Mo$_{2}$N [I4$_{1}$/amd, No. 141], Pd$_{i}$ diffusion
functional: r2SCAN meta-GGA
Bader charge on Pd in the most stable configuration: -0.75 e
magnetic moment of Pd in the lowest-energy state: 0 μ_B
relaxation volume Ω$_{rel}$ of the lowest-energy state: 19.7 Å³
minimum Pd-Mo distance in the ground state: 2.35 Å
minimum Pd-N distance in the ground state: 2.80 Å

ZrN [Fm-3m], Pd on Zr's site
functional: r2SCAN meta-GGA
QTAIM atomic charge q(Pd): 0.05 e
magnetic moment on the Pd atom: 0 μ_B
V$_{rel}$: 2.6 Å³
minimum Pd-N distance: 2.14 Å
minimum Pd-Zr distance: 2.70 Å

substitutional Pd on the Ta site in amorphous Ta$_{75}$Si$_{25}$, mean over sites
functional: r2SCAN meta-GGA
remark: a learned potential made the glass
Bader effective charge of Pd, positive for electron loss: -1.17 e
Bader volume of Pd: 18.5 Å³
local magnetic moment of Pd: 0 μ_B
d$_{NN}$ of Pd: 2.38 Å

Ni$_{2}$Al$_{3}$ [P-3m1, No. 164], palladium diffusing by the vacancy mechanism, on Al's site, paired with a vacancy of Al
functional: r2SCAN meta-GGA
remark: in the lowest pair an atom of Ni has filled the Al vacancy and left its own site empty
Bader charge on Pd in the most stable configuration: -1.40 e
magnetic moment of Pd in the lowest-energy state: 0 μ_B
relaxation volume Ω$_{rel}$ of the lowest-energy state: -7.5 Å³
minimum Pd-Al distance in the ground state: 2.54 Å
minimum Pd-Ni distance in the ground state: 2.54 Å

IrSi [Pnma], Pd on Si's site
functional: r2SCAN meta-GGA
QTAIM atomic charge q(Pd): -0.20 e
magnetic moment on the Pd atom: 0 μ_B
V$_{rel}$: 4.2 Å³
minimum Pd-Si distance: 2.56 Å
minimum Pd-Ir distance: 2.62 Å

Pd(111) (clean surface), surface Pd atom (bonded to 9 Pd, and to N of the adsorbate; 0.2 Å above the adsorbate-free surface's top heavy atom; one of 2 alike) beside the adsorbed product of the step Ti(NMe2)4 → Ti(NMe2)3* + NMe2*, coverage 0.95 per nm²
functional: r²SCAN on r²SCAN+rVV10 geometries
remark: the product may have lower forms
ground-state Bader charge of Pd: 0.12 e
atoms-in-molecules (AIM) charge on Pd with the core vacancy present and its charge counted: 0.27 e
peak-to-peak variation of the initial-state palladium 3d5/2 shift among like atoms: 0.34 eV